trigonal Zn₈SeTe₇ (space group P3m1), substitutional lithium impurity at the zinc site (site 5 of 8), site fraction 1/24 by hybrid DFT (HSE06) → theoretical width of the largest electronic gap close to E_F 1.696 eV, theoretical energy separation between the highest filled and lowest empty states 0.000 eV
monoclinic CdHg₄Se₃Te₂ (space group Cm), neutral tellurium vacancy (next to 2 Cd and 2 Hg), 30 atoms/cell by sX-LDA → theoretical width of the largest electronic gap close to E_F 0.729 eV, theoretical energy separation between the highest filled and lowest empty states 0.729 eV
orthorhombic Y₃TaO₇ (space group Cmcm), substitutional molybdenum impurity at the tantalum site, site fraction 1/4 by DFT (PBEsol) → substitution energy E_sub 3.78 eV
triclinic In₇GaGeP₇ (space group P1), close dopant pair by DFT (PBEsol) → theoretical energy separation between the highest filled and lowest empty states 0.000 eV